DFT results

When a random substitutional alloy of MgxZn1−xWO4 (x = 0.65) (P2/c, monoclinic) is calculated with r²SCAN, the ΔH_mix is -0.3 meV per atom, the mixing enthalpy interaction parameter is -0.007 eV per shared site, the theoretical density is 7.25 g/cc and the volume expansion relative to Vegard's rule is 0.0 %. We ran r2SCAN+rVV10 on a random substitutional alloy of CdSe1−xTex (x = 0.375) (P63mc, hexagonal) and found that its ΔH_mix is 10.6 meV per atom, its mixing enthalpy interaction parameter is 0.091 eV per shared site, its theoretical density is 5.69 g/cc and its volume expansion relative to Vegard's rule is -0.2 %. We ran r²SCAN on a random alloy of SrSi0.375Ge0.625O3 (C2/c) and found that its ΔH_mix is 3.2 meV per atom, its mixing enthalpy interaction parameter is 0.068 eV per shared site, its theoretical density is 4.08 g/cc and its volume expansion relative to Vegard's rule is 0.1 %. We ran r²SCAN on a random substitutional alloy of ZnxSn1−xO (x = 0.933) (P63mc, hexagonal) (remark: The cell didn't keep the structure that is given, since its atoms moved up to 1.1 Å from their sites, so its values are those of a distorted form; The semilocal gap was 0.29 eV narrower at other k-points than at the end members' valleys, so the gap is too wide by about that) and found that its ΔH_mix is 9.3 meV per atom, its mixing enthalpy interaction parameter is 0.299 eV per shared site, its theoretical density is 5.82 g/cc and its volume expansion relative to Vegard's rule is -1.3 %. We ran r²SCAN on a random substitutional alloy of Cr1.25Ta3.75Si3 (I4/mcm, tetragonal) and found that its ΔH_mix is 43.7 meV per atom, its mixing enthalpy interaction parameter is 0.373 eV per shared site, its theoretical density is 11.35 g/cc and its volume expansion relative to Vegard's rule is 2.1 %. We ran r2SCAN+U on a random substitutional alloy of Ta2V0.083Ni0.917O6 (P42/mnm, tetragonal) and found that its ΔH_mix is 0.2 meV per atom, its mixing enthalpy interaction parameter is 0.023 eV per shared site, its theoretical density is 8.39 g/cc and its volume expansion relative to Vegard's rule is 0.0 %. We ran r2SCAN+rVV10 on a random substitutional alloy of AgIn(Te1−xSx)2 (x = 0.625) (I-42d, tetragonal) and found that its ΔH_mix is 21.2 meV per atom, its mixing enthalpy interaction parameter is 0.181 eV per shared site, its theoretical density is 5.46 g/cc and its volume expansion relative to Vegard's rule is -0.7 %. We ran r²SCAN on a random substitutional alloy of FexRh1−xGa3 (x = 0.75) (P42/mnm, tetragonal) and found that its ΔH_mix is -4.0 meV per atom, its mixing enthalpy interaction parameter is -0.084 eV per shared site, its net spin moment ms is 0.06 μB per atom, its theoretical density is 7.14 g/cc and its volume expansion relative to Vegard's rule is 0.8 %. We ran r2SCAN+U on a random substitutional alloy of CaxSr1−xV4O9 (x = 0.375) (P4/n, tetragonal) and found that its ΔH_mix is 1.9 meV per atom, its mixing enthalpy interaction parameter is 0.112 eV per shared site, its net spin moment ms is 0.00 μB per atom, its theoretical density is 3.85 g/cc and its volume expansion relative to Vegard's rule is -0.5 %. We ran r2SCAN+rVV10 on a random substitutional alloy of CuAl(Te1−xSex)2 (x = 0.375) (I-42d, tetragonal) and found that its ΔH_mix is 19.7 meV per atom, its mixing enthalpy interaction parameter is 0.168 eV per shared site, its theoretical density is 5.17 g/cc and its volume expansion relative to Vegard's rule is 0.0 %. When a random alloy of LaV0.75Fe0.25O3 (P21/c) is calculated with r2SCAN+U, the ΔH_mix is 7.5 meV per atom, the mixing enthalpy interaction parameter is 0.199 eV per shared site, the theoretical density is 6.51 g/cc and the volume expansion relative to Vegard's rule is 0.3 %. We ran r2SCAN+U on a random alloy of CaV0.625Ti0.375O3 (Pnma) and found that its ΔH_mix is 3.8 meV per atom, its mixing enthalpy interaction parameter is 0.082 eV per shared site, its theoretical density is 4.19 g/cc and its volume expansion relative to Vegard's rule is 0.1 %. We ran r2SCAN+rVV10 on a random alloy of Sr0.333Ca2.667SiO (Pnma) (remark: The cell didn't keep the structure that is given, since the atoms of one kind of site moved 0.18 Å together, so its values are those of a distorted form) and found that its ΔH_mix is 10.0 meV per atom, its mixing enthalpy interaction parameter is 0.169 eV per shared site, its theoretical density is 2.84 g/cc and its volume expansion relative to Vegard's rule is 0.1 %. We ran r²SCAN on a random substitutional alloy of FeSnZr (I4/mcm, tetragonal) (remark: The cell didn't keep the structure that is given, since it was strained by 4%, so its values are those of a distorted form) and found that its ΔH_mix is -197.5 meV per atom, its mixing enthalpy interaction parameter is -1.185 eV per shared site, its theoretical density is 7.79 g/cc and its volume expansion relative to Vegard's rule is -0.9 %. We ran r²SCAN on a random substitutional alloy of (NbxCr1−x)2AlC (x = 0.25) (P63/mmc, hexagonal) and found that its ΔH_mix is 57.9 meV per atom, its mixing enthalpy interaction parameter is 0.618 eV per shared site, its theoretical density is 5.53 g/cc and its volume expansion relative to Vegard's rule is 1.9 %. We ran r2SCAN+rVV10 on a random substitutional alloy of Sn(S1−xOx)2 (x = 0.064) (P-3m1, trigonal) and found that its ΔH_mix is 16.1 meV per atom, its mixing enthalpy interaction parameter is 0.404 eV per shared site, its theoretical density is 4.40 g/cc and its volume expansion relative to Vegard's rule is 1.8 %. We ran r²SCAN on a random substitutional alloy of AlxMo1−xP (x = 0.75) (F-43m, cubic) and found that its ΔH_mix is 85.4 meV per atom, its mixing enthalpy interaction parameter is 0.911 eV per shared site, its theoretical density is 3.05 g/cc and its volume expansion relative to Vegard's rule is 0.0 %. When a random alloy of Ni0.733Ru0.267Al (Pm-3m) is calculated with r²SCAN, the ΔH_mix is -19.1 meV per atom, the mixing enthalpy interaction parameter is -0.195 eV per shared site, the theoretical density is 6.61 g/cc and the volume expansion relative to Vegard's rule is 0.4 %. We ran r²SCAN on a random alloy of Nb3In0.75Bi0.25 (Pm-3n) and found that its ΔH_mix is 3.9 meV per atom, its mixing enthalpy interaction parameter is 0.083 eV per shared site, its theoretical density is 9.17 g/cc and its volume expansion relative to Vegard's rule is 0.4 %. We ran r²SCAN on a random substitutional alloy of Gd2Ti0.5Sn1.5O7 (Fd-3m, cubic) and found that its ΔH_mix is 4.2 meV per atom, its mixing enthalpy interaction parameter is 0.123 eV per shared site, its net spin moment ms is 0.00 μB per atom, its theoretical density is 7.41 g/cc and its volume expansion relative to Vegard's rule is 0.0 %. We ran r2SCAN+U on a random alloy of SrV0.75Nb0.25O3 (Pm-3m) and found that its ΔH_mix is -64.2 meV per atom, its mixing enthalpy interaction parameter is -1.712 eV per shared site, its net spin moment ms is 0.20 μB per atom, its theoretical density is 5.47 g/cc and its volume expansion relative to Vegard's rule is 1.5 %. When a random substitutional alloy of GaP1−xNx (x = 0.067) (P63mc, hexagonal) is calculated with r²SCAN, the ΔH_mix is 42.8 meV per atom, the mixing enthalpy interaction parameter is 1.377 eV per shared site, the theoretical density is 4.23 g/cc and the volume expansion relative to Vegard's rule is -0.1 %. We ran r²SCAN on a random substitutional alloy of Ti5Se3Te (I4/m, tetragonal) and found that its ΔH_mix is 16.3 meV per atom, its mixing enthalpy interaction parameter is 0.196 eV per shared site, its net spin moment ms is 0.00 μB per atom, its theoretical density is 5.71 g/cc and its volume expansion relative to Vegard's rule is -0.3 %. When a random substitutional alloy of Gd2Sn0.5Ru1.5O7 (Fd-3m, cubic) is calculated with r²SCAN, the ΔH_mix is 9.3 meV per atom, the mixing enthalpy interaction parameter is 0.272 eV per shared site, the theoretical density is 7.76 g/cc and the volume expansion relative to Vegard's rule is 0.1 %.